First-principles data

We ran r²SCAN on interstitial H near the interface of nitrided SiO2 on the polar faces of 4H-SiC (4.9 Å into the 4H-SiC from interface 1, the Si face, (0001), of 4H-SiC against nitrided SiO2, bonded to 1 C + 1 Si at charge +1, bonded to 4 Si at charge -1) (remark: one site in one model; a metastable level in HSE06; the same calculation in HSE06 missed its lab check) and found that its transition level above valence band of 4H-SiC (+1/0) is 1.93 eV.